Computed values

Formula & Space group & System & Theory & Remark & VBM depth below vacuum [eV] & experiment \\
\hline
InS$_3$Sm(100) surface & Pnma, orthorhombic & - & r²SCAN & 4f levels left out & 6.25 & - \\
C$_6$F$_{12}$Te$_2$(011) surface & P2$_1$/c, monoclinic & - & r²SCAN & - & 6.38 & - \\
CsLaMgTe3 & Cmcm & (010) surface & r2SCAN+rVV10 & - & 3.69 & - \\
aluminum antimonate(010) surface & Cmmm, orthorhombic & - & r²SCAN & - & 8.06 & - \\
As$_2$Ba$_2$MnO$_8$(001) surface & P2$_1$/c, monoclinic & - & r2SCAN+U & - & 4.85 & - \\
bismite (bismuth trioxide) & - & (010) surface plane & r2SCAN+rVV10 & - & 5.22 & - \\
B$_2$GeNiO$_6$(10-14) surface & R-3, rhombohedral & - & r2SCAN+U & - & 7.39 & - \\
K3Mg2F7 & I4/mmm & (001) surface & r2SCAN+rVV10 & - & 6.82 & - \\
B$_6$Ba$_7$O$_{18}$Sn(11-20) surface & R-3, rhombohedral & - & r²SCAN & - & 3.69 & - \\
CaSn$_3$Te$_4$(01-18) surface & R-3m, rhombohedral & - & r2SCAN+rVV10 & - & 4.29 & - \\
MgZn4Se5 & I-4 & (210) surface & r2SCAN+rVV10 & - & 6.07 & - \\
HfMgN$_2$(100) surface & I4$_1$/amd, tetragonal & - & r²SCAN & - & 4.14 & - \\
Rb2Mo3O10 & C2/c & (110) surface & r²SCAN & - & 7.13 & - \\
GaInN$_2$(100) surface & Pna2$_1$, orthorhombic & - & r²SCAN & - & 5.43 & - \\
chalcopyrite cadmium germanium phosphide(110) surface & - & - & r²SCAN & - & 5.59 & - \\
molybdenum trifluoride(01-12) surface & R-3c, rhombohedral & - & r²SCAN & - & 5.92 & - \\
AsCa$_2$I(0001) surface & R-3m, rhombohedral & - & r2SCAN+rVV10 & - & 4.95 & - \\
KI & Fm-3m & (100) surface & r²SCAN & - & 5.98 & KI (Fm-3m): ionisation energy 7 eV (approximate intrinsic photoelectric threshold, photoemission threshold) \\
RbSe$_2$Y(0001) surface & R-3m, rhombohedral & - & r2SCAN+rVV10 & - & 1.78 & - \\
Au2S & Pn-3m & (110) surface & r²SCAN & - & 5.94 & - \\
Br$_4$CdSn(100) surface & C2/m, monoclinic & - & r2SCAN+rVV10 & - & 6.35 & - \\
wurtz-stannite Ag$_2$CdGeS$_4$(010) surface & - & - & r²SCAN & - & 5.70 & - \\
lithium selenogallate(110) surface & I-42d, tetragonal & - & r2SCAN+rVV10 & - & 6.27 & - \\
Sr3SmRhO6 & R-3c & (11-20) surface & r²SCAN & 4f levels left out & 2.86 & - \\